Simulation summary

* Sr3CaSn4O12 (space group Pm): r²SCAN hole effective mass mh* at 15° to the [101] axis 2.1 m₀, b-axis hole mass mh,b 2.4 m₀, hole effective mass mh* at 15° to the [10−1] axis 3.5 m₀
* ZrAu5 (space group C2/m): r²SCAN 4d-projected local density of states at the Fermi level per eV per zirconium atom 1.17, 5d-projected local density of states at the Fermi level per eV per gold atom 0.10
* cubic Sn2K2O3: r²SCAN average net Bader charge per K atom 0.82 e, average net Bader charge per Sn atom 1.25 e, average net Bader charge per O atom -1.38 e
* tetragonal Au8Pd4Sr (space group I4/mmm): r²SCAN palladium 4d occupation number per atom 9.4, occupied Pd 4d band centre relative to EF -2.38 eV, gold 5d occupation number per atom 9.8, occupied Au 5d band centre relative to EF -3.98 eV
* TiTa3Nb4 (space group P4/mmm): r²SCAN saturation magnetisation μ_0M_s 0.10 T, spin polarization at EF -4 %
* K2NaLuP2 (space group Ibam): r2SCAN+rVV10 principal EFG component Vzz at the P site 2.93 ×10²¹ V/m², EFG asymmetry parameter η at the P site 0.16
* monoclinic SnIn4 (space group C2/m): r²SCAN density of states at the Fermi energy including spin-orbit interaction 0.44 per eV per atom
* orthorhombic PtNiMgO4 (space group Imma): r2SCAN+U ratio of bulk to shear moduli (K/G) 2.95, compressional wave velocity 5.77 km s⁻¹, transverse wave speed cT 2.79 km s⁻¹, average sound velocity 3.14 km s⁻¹, Debye characteristic temperature 419 K, minimum lattice thermal conductivity 1.3 W m-1 K-1